Calculated properties

At the GGA-PBEsol level, Cd1 Fe2 Ti8 Zn1 [I4/mmm, #139] (+1.5% uniaxial strain along [001]) shows a mean atomic volume of 15.3 Å³/atom.